| Compound | Symmetry | System | Functional | Remark | Result |
|---|---|---|---|---|---|
| the reaction HI* → H* + I* on Ru(0001) precovered with 0.6 cymene per nm² | - | 1.59 nm² cell, cymene: p-cymene | optB88-vdW//rev-vdW-DF2 | not checked against measurements; an adsorbed state may be short-lived | ΔrE for separately adsorbed species -2.15 eV |
| Ga on As's site near the interface of pseudomorphic In0.5Ga0.5As on InP(001) | - | 1.0 Å into the In0.5Ga0.5As from interface 1, at a site bonded to 1 Ga + 3 In | HSE06 hybrid DFT | one site in one model; one charge is only metastable; not converged with the cell's size; this method missed its lab check | position of the vertical +2 → +1 level above the top of the valence band of In₀.₅Ga₀.₅As -0.15 eV; E_rel (q: +2 → +1, after the vertical transition) 0.15 eV; 1D configuration coordinate offset ΔQ, charge states +2/+1 3.3 amu^½ Å |
| monoclinic HfO₂ | P2₁/c, no. 14 | Al–W complex (Al_Hf–W_Hf), charge 0, spin 1/2, about C1 symmetry, nucleus: Al with 6 O at 1.85 to 2.18 Å, part of the defect, 3.8 Å from the atom with the most spin | PBEsol on HSE06 geometries | the isotropic part lacks core polarization | a_iso(²⁷Al) 2.29 MHz; ²⁷Al anisotropic hyperfine constant b (A∥ = a + 2b) 0.47 MHz |
| reaction of Si(OH)₃-OH with water, assisted by H₂SO₄, that cleaves its Si-O bond in aqueous solution | - | microsolvated by 3 additional H2O, c(preassociated etchant) = 1 mol/L, associative path | LC-ωPBE-D3(BJ)/SMD//B3LYP-D4 | this method missed its lab check | Gibbs free energy barrier at 25 °C (largest rise from the reactants or any preceding minimum) 66.4 kJ mol⁻¹; log10 of the reaction rate per bond in 1/s from the Eyring equation at 25 °C with the preassociated etchant complex at 1 M 1.2 |
| diffusion of the Si self-interstitial along the coincidence interface of tetragonal WSi2(110) with N-terminated TiN(111) | - | matched at 4:9 surface cells, rotated by 0.2°, TiN strained by 1.2% and 0.4% | r2SCAN meta-GGA | this method missed its lab check; an idealized interface | defect segregation energy with respect to bulk WSi₂ (negative = bound) -5.88 eV |
| decomposition of adsorbed Rh(cyclo[C(CHCH₃)CHCHCHCH])(1,5-cyclooctadiene) to adsorbed Rh(1,5-cyclooctadiene) and adsorbed cyclo[C(CHCH₃)CHCHCHCH] on the (211) surface of rhodium | - | cod: 1,5-cyclooctadiene | rev-vdW-DF2 | - | TS Rh···C distance (bond cleavage) 2.92 Å; TS imaginary mode frequency with a frozen slab (absolute value) 54 cm-1; net atomic Bader charges summed over the adsorbate in the transition state -0.25 e; ZPVE correction to the forward barrier height -0.02 eV |
| pristine (111) facet of Ir | - | ordered monolayer of the amine C10H6F17N (R-NH2 → RNH2*, R = 1H,1H,2H,2H-perfluorodecyl), 2.62 molecules/nm², 1 per cell | BEEF-vdW on rev-vdW-DF2 geometries | this kind of calculation missed its lab check; such changes were mostly too negative | work function change upon coating -1.25 eV |
| amorphous Ga₂O₃ | - | O atom (bonded to 4 Ga; 3.33 Å from the defect) at interstitial H (charge -1; as H on metal; nearest metals Ga at 1.6 Å, Ga at 2.8 Å, Ga at 2.9 Å, Ga at 3.0 Å and Ga at 3.2 Å) | r2SCAN meta-GGA | not checked against measurements; a learned potential made the glass; usually not the lowest form at this charge; without the cell's charged background, about 0.2 eV higher per unit of positive charge; with the core hole its sign may differ | initial-state O 1s core-level binding energy shift relative to the O average in the defect-free film -0.59 eV; initial-state O 1s core-level binding energy shift relative to the same atom in the defect-free structure -0.09 eV |
| SiO₂(101) (α-cristobalite, 4.9 single silanols/nm²) | - | band of the antisymmetric C-H stretch of CH3 bonded to O (6 modes per cell) at the reacting site after the step O-H* + Si(nPr)(OMe)3 → O-Si(OMe)3* + C3H8, cell area 1.6 nm² | rev-vdW-DF2 | the product may have lower forms | average length of the stretching bonds 1.100 Å |
| a-Ga-Zn-O (cation ratio Ga:Zn = 1:5) | - | Ga atom (neighbours O at 1.84, 1.84 and 1.85 Å; H at 1.67 Å; nearest metal Zn at 3.04 Å; 1.67 Å from the defect) at an O vacancy holding one H (charge +1; as H on metal; the missing O was bonded to 1 Ga and 2 Zn; nearest metals Ga at 1.7 Å, Zn at 1.9 Å, Zn at 2.1 Å, Ga at 3.2 Å and Zn at 3.2 Å) | r2SCAN ΔSCF | not checked against measurements; a learned potential made the glass; without the cell's charged background, about 0.2 eV higher per unit of positive charge | gallium 2p core-level binding energy minus its mean value in the film without defects 0.50 eV |
| a free-standing (001) film of 6 cation layers cut from monoclinic (P21/c) HfO2 | - | 2×1 cell, bare, doped with 2 Nd for Hf and 1 O vacancy per 53 Å² cell, dopants in the outermost cation layer | PBEsol on r2SCAN+rVV10 geometries | the same calculation in r2SCAN+rVV10 missed its lab check; includes a lasting rearrangement of the host; the doped film is only metastable with the dopants in the middle | segregation energy relative to the film centre, negative if favourable -1.474 eV per Nd |
| rutile SnO₂ | - | vanadium-on-Sn substitution, charge 0, spin 1/2, about D2h symmetry, nucleus: Sn with 6 O at 2.06 to 2.08 Å, 3.7 Å from the atom with the most spin, mean of 4 alike | DD-PBE0 on HSE06 geometries | the isotropic part lacks core polarization | isotropic ¹¹⁹Sn hyperfine coupling constant A_iso -81.0 MHz; axial component b of the tin-119 hyperfine tensor (A∥ = A_iso + 2b) -3.00 MHz |
| isolated Ge adatom on the bare AlN(101̄0) surface | - | - | transition-state theory on rev-vdW-DF2 with r2SCAN+rVV10's prefactor | the same calculation in r2SCAN+rVV10 missed its lab check on barriers; assumes that the spin changes freely along the path | surface-diffusion hop rate per path, second-lowest-barrier direction, 25 °C 3.3e-14 s⁻¹; surface-diffusion hop rate per path, second-lowest-barrier direction, 100 °C 6.9e-09 s⁻¹; surface-diffusion hop rate per path, second-lowest-barrier direction, 250 °C 0.0081 s⁻¹; surface-diffusion hop rate per path, second-lowest-barrier direction, 400 °C 19 s⁻¹ |
| clean anatase TiO₂ (001) slab | - | etch step *TiCl3 + HCl(g) → *TiCl3-Cl + H (on 1 Cl) (HCl splitting its H-Cl bond; once the site has reacted with 3 HCl), 1.28 nm² surface cell | r2SCAN+rVV10 | the surface is metastable, as it has a lower form | zero-point correction to the adsorption energy before reaction 0.07 eV |
| the product complex of the gas-phase protolysis ScCp2Cl + HCl → ScCpCl2 + CpH | - | singlet | ωB97X-D3(BJ) | - | ΔS with respect to the free reactants at 298 K and 1 bar -139.3 J/(mol K); net Hirshfeld charge on the first reactant moiety 0.22 e |
| gallium arsenide GaAs | F4̄3m, no. 216 | Au substituting for Ga at the Ga-core 60° perfect dislocation, Burgers vector 1/2⟨110⟩, line along ⟨110⟩, glide plane (111), core structure: glide set, with a 5/7 ring and a single period, one defect per 16.0 Å of line | r2SCAN meta-GGA | this method missed its lab check in Si; includes the potential of a charged line, which depends on the cell | binding energy to the dislocation (positive = attractive) at a Fermi level 0.16 eV above the VBM 1.54 eV; binding energy to the dislocation (positive = attractive) at a Fermi level 0.72 eV above the VBM 1.65 eV |
| SiClF* scission to SiF* + Cl* on Si-terminated ZrSi₂ (021) (axis convention c < a < b) | - | - | rev-vdW-DF2 | this method missed its lab check; the barrier may be too low, as DFT didn't follow the whole path; the saddle is mainly another motion than the bond's breaking | Ea from the adsorbed reactant 0.25 eV |
| alpha-Ge | - | substitutional Ir, 1 × 10²⁰ cm⁻³ neutral defects, each with 1 unpaired spin | HSE06 (partly with r2SCAN force constants) + T-matrix and Boltzmann transport | the same calculation in r2SCAN missed its lab check; leaves out scattering by the defect's spin or reorientation; from a small supercell, whose images affect the defect strongly | mean defect-induced phonon scattering rate at 0.5 THz 0.22 ns⁻¹; mean defect-induced phonon scattering rate at 1 THz 6.9 ns⁻¹; mean defect-induced phonon scattering rate at 1.5 THz 200 ns⁻¹; mean defect-induced phonon scattering rate at 2 THz 100 ns⁻¹; mean defect-induced phonon scattering rate at 3 THz 65 ns⁻¹; mean defect-induced phonon scattering rate at 4 THz 23 ns⁻¹ |
| aqueous complexation of [Y(H₂O)₈]³⁺ with the dianion C₂H₆O₇P₂²⁻ yielding [Y(C₂H₆O₇P₂)(H₂O)₆]⁺ plus 2 H₂O | - | ligand, in any protonation state: 1-hydroxyethane-1,1-diphosphonate | PBE0-D3(BJ)/SMD//B3LYP-D4 with 12 explicit outer waters | the same calculation in ωB97M-V/SMD missed its lab check; the method's mean absolute error on like measurements is 3.3 log units | base-10 logarithm of the binding constant K at 25 °C 11.5 |
| Mo | Im3̄m, no. 229 | ordered alloy with Mn substituting for 1 of 16 Mo atoms, Mo₁₅Mn (Pm-3m), neutral cell, [100] uniaxial tension with lateral and shear stresses relaxed | RPBE | not checked against measurements; earlier instabilities weren't tested | ideal tensile strength (ITS, first local maximum in true stress) 24.3 GPa; engineering strain corresponding to the ideal tensile strength 12.5 %; change in ideal tensile strength relative to the pure host -11.5 % |
| diamond (space group Fd-3m) doped with 1.56 at.% substitutional arsenic on carbon sites (2.8×10²¹ atoms/cm³) | - | neutral dopants in a periodic supercell, undoped r2SCAN lattice parameters, without SOC | HSE06 on r2SCAN geometries | not checked against measurements | zone-folding-corrected Fermi velocity ratio vF(doped)/vF(undoped band) 0.94; band-unfolding weight on the Fermi surface 86 %; As band character at EF 10 %; host band weight on the substitution site before doping (at the Fermi surface) 1.6 % |
| O vacancy in amorphous In–Sb–O with a cation ratio In:Sb of 5:1 | - | EF = E_CBM, μ = ½E(O₂) | HISS | a learned potential made the glass; not checked against measurements; some of its traps are shallow in r2SCAN, and may ionise in a larger cell; at some sites another trap is over 1 eV lower | σ(E_f) over sites, q = 0 0.49 eV |
| a-In-Zn-O (cation ratio In:Zn = 1:2) | - | Zn atom (bonded to 4 O; 2.28 Å from the defect) at interstitial H (charge -1; as H on metal; nearest metals Zn at 1.6 Å, In at 1.8 Å, Zn at 2.3 Å, Zn at 3.3 Å and In at 3.4 Å) | LAK on r2SCAN geometries | such values missed their lab check; a learned potential made the glass; usually not the lowest form at this charge | ⁶⁷Zn C_Q -17.2 MHz |
| Si(100)-(2×1), with one Cl on each dimer atom | - | one impact of a neutral 25 eV Cl atom, incident along the normal, on a line that passes 1.91 Å from Si 1.2 Å below the top and 0.14 Å from Si 2.5 Å below the top, slab at 0 K, at the moment of the greatest force on the projectile | RPBE on r2SCAN geometries | not checked against measurements; one trajectory, not a mean | relative potential energy (reference: substrate at rest, projectile far from the surface) 11.73 eV |